HfHg(001) (P4/nmm, #129) by r2SCAN => surface energy 0.37 J/m²
Ho2Zn6Si3 (P-62m, #189) by r2SCAN => density 7.18 g/cm³, energy above competing phases 5 meV/atom, states at Fermi level 0.16 per eV per atom
Y2Co3Ga (R-3m, #166) by r2SCAN => shear modulus 46 GPa, Young's modulus 120 GPa
GdCd11O7NS4 (P1, #1) by r2SCAN => shear modulus 16 GPa, Young's modulus 44 GPa
TaIrAu(001) (Pnma, #62) by r2SCAN => work function 4.18 eV
Ba2LuHfHO5 (Pmc2_1, #26) by r2SCAN => net moment 0.00 μB per atom
Sr5La3Ru4Ta4O24 (P1) by r2SCAN => shear modulus 62 GPa, Young's modulus 166 GPa
Pb(CO3)2 (Pa-3, #205) by r2SCAN => volume 12.6 Å³ per atom
C12F10 (Fdd2) by HSE06 => computed least direct gap 4.94 eV
CsTi2OTe2 (P4/mmm, #123) by r²SCAN+rVV10 => net moment 0.00 μB per atom
ZnSi2N2 (Cmc2_1, #36) by HSE06 => computed band gap 0.67 eV
Th13O14Te12 (I4/mmm, #139), face: (1 1 14) by r²SCAN+rVV10 => mean surface energy of the equilibrium shape 0.56 J/m², share of the equilibrium shape on its main form of face 66 %, flatness of the equilibrium shape 4.17, elongation of the equilibrium shape 1, sphericity of the equilibrium shape 0.67, formation energy of a 5 nm particle -2.897 eV per atom
TiRh3In2 (Cmmm, #65) by r2SCAN => shear modulus 64 GPa, Young's modulus 173 GPa
paramelaconite (Cu4O3), (112) surface, on: cation by r2SCAN => adsorption energy of CO on a metal or metalloid ion -1.49 eV, adsorption energy of H2O on a metal or metalloid ion -1.40 eV, adsorption energy of CO on a metal or metalloid ion less that of H2O -0.09 eV
CsBa3(CN2)(N3)F4 (P-42m, #111) by HSE06 => computed band gap 4.10 eV
SrCa2GeS4 (P3m1, #156) by r2SCAN => electronic permittivity by r2SCAN 5.74
La2ZrS5 (Pnma) by r²SCAN+rVV10 => bulk modulus 85 GPa
Na7Li (P4/nmm) by r2SCAN => energy of formation 0.00 eV per atom
CoSbS3 (R-3) by r2SCAN => net moment 0.00 μB per atom
HgZnSe2 (I-42d) by r²SCAN+rVV10 => energy of formation -0.52 eV per atom
TlReTcO8 (P-1, #2) by r²SCAN+rVV10 => energy of formation -1.45 eV per atom
CaB3N (P21/c), (110) surface by r2SCAN => surface energy 1.59 J/m²
Hg2SO3F4 (P21/c) by HSEsol => volume 14.5 Å³ per atom
LiC2 (P6/mmm) by r2SCAN => energy of formation 0.15 eV per atom